Simulation summary

| Formula | Symmetry | Method | Remark | Result | measured |
|---|---|---|---|---|---|
| NbNa₇SiSe₈ | P1 | HSE06 hybrid DFT | - | calculated E_g^dir 2.56 eV; volumetric mass density 3.25 g cm⁻³ | - |
| RbGeI3 | P212121 | r²SCAN+rVV10 | - | formation enthalpy -0.9 eV atom⁻¹ | - |
| ScB₃O₆ | R3 | r2SCAN meta-GGA | - | compression modulus 122 GPa | - |
| anti-K2NiF4-type Ca₄Sb₂O | - | AFQMC on cohesion (with the RPA's size correction) | - | E_coh (AFQMC) 4.03 eV atom⁻¹; proportion of the cohesion energy arising from correlation effects 37 % | - |
| Mn₃Ca₂Sb₂O₁₂ | R3 | r2SCAN meta-GGA | - | cell volume per atom 12 A^3/atom | - |
| Rb2YBrF4 | P4/mmm | DD-r²SCANH with spin-orbit coupling | - | energy by which the lowest direct gap exceeds the band gap with the DD-r2SCANH functional 0.00 eV | - |
| Lu₂O₂CN₂ | P-3m1 | HSE06 hybrid DFT | - | calculated E_g^dir 5.16 eV | - |
| CeScCSe | P63mc | DFT (PBE) | - | maximum atomic magnetic moment μ_max 0.46 μ_B; J_s 0.10 T; absolute spin polarisation at the Fermi level 27 %; magnetic energy difference ΔE = E_other − E_FM (lowest-energy other order) 3 meV per magnetic atom | - |
| CaPbF6 | Cmcm | HSE06 hybrid DFT | - | magnetic moment 0.0 μB per atom | - |
| CaF₂ | Pnma | HSE06 hybrid DFT | - | calculated E_gap 9.8 eV | CaF2 (Fm-3m): band gap 11.6 eV (band edge from absorption shoulder above the 11.2 eV exciton peak, VUV optical spectroscopy) |
| PdFeF₆ | R-3 | r²SCAN+U | - | volumetric mass density 4.54 g cm⁻³ | - |
| Ti₃Li₄O₈ | C2 | r²SCAN+U | - | calculated E_g^dir 3.50 eV | - |
| SBr₅PO | P1 | r²SCAN+D4 | - | volumetric mass density 3.22 g cm⁻³; formation energy with respect to competing phases 52 meV atom⁻¹ | - |
| SrGeP₂ | I-42d | r²SCAN+rVV10 | - | G 19 GPa; modulus of elasticity 51 GPa | - |
| Mn₂OICl | I4mm | r2SCAN meta-GGA | - | cell volume per atom 23 A^3/atom | - |
| BaP₂ | C2/c | r²SCAN+rVV10 | - | cell volume per atom 28 A^3/atom | - |
| Cs₂Se₃ | Cmc2₁ | HSE06 hybrid DFT | - | calculated E_gap 1.7 eV | - |
| HfSr₂GeO₆ | I4/m | r2SCAN meta-GGA | - | calculated E_gap 5.2 eV | - |
| SnZnPd₄Lu₂ | I4₁/amd | DFT (PBE) | - | cell volume per atom 18 A^3/atom | - |
| TlCs₄Br₅ | R-3m | r²SCAN+rVV10 | - | magnetic moment 0.0 μB per atom | - |
| AcPd2Al3 | Cmcm | r2SCAN meta-GGA | - | calculated E_gap 0.0 eV | - |
| ZnLaNTe | Pna2₁ | r2SCAN meta-GGA | - | magnetic moment 0.0 μB per atom | - |
| HfTi2Cr3Ge3 | Amm2 | r2SCAN meta-GGA | - | cell volume per atom 16 A^3/atom | - |
| Cd₂GeO₄ | I-42d | r2SCAN meta-GGA | - | volumetric mass density 5.96 g cm⁻³; cohesive energy (E_coh) 4.01 eV atom⁻¹ | Cd2GeO4 (olivine, Pnma): density 6.4 g/cm³ (direct density measurement) |
| Mn₉K₆Te₄O₂₄ | P-1 | r²SCAN+U | the magnetic order is undecided | magnetic moment 0.1 μB per atom | - |
| CuNi4O5 | C2/m | r²SCAN+rVV10 | - | formation enthalpy -1.1 eV atom⁻¹ | - |
| EuCuF4 | I4/mcm | r2SCAN meta-GGA | - | formation enthalpy -3.1 eV atom⁻¹ | - |
| Li3Sc3Nb2C4 | R-3m | DFT (PBEsol) | metallic, and in good metals electrons carry most of the heat | Debye average elastic wave velocity (v_m) 2.91 km s⁻¹; max. P-wave velocity V_P over all directions 8.16 km s⁻¹; minimum sound velocity over all directions 2.00 km s⁻¹; polycrystalline acoustic impedance 19.2 MRayl; minimum lattice thermal conductivity at 300 K (Cahill model) 0.96 W/(m K) | - |
| Fe₄Rb₅O₉ | C2 | r²SCAN+U | - | volumetric mass density 4.15 g cm⁻³; formation energy with respect to competing phases 47 meV atom⁻¹; DOS at E_F 0.43 per eV per atom | - |
| SrSn3Te4 | P4/mmm | r²SCAN+rVV10 | - | volumetric mass density 5.96 g cm⁻³; formation energy with respect to competing phases 28 meV atom⁻¹; cohesive energy (E_coh) 3.49 eV atom⁻¹ | - |
| Be5P4N10 | P-4 | DFT (PBE) | - | cell volume per atom 8 A^3/atom | - |
| PbBaF₆ | R-3 | HSE06 hybrid DFT | - | calculated E_gap 5.3 eV | - |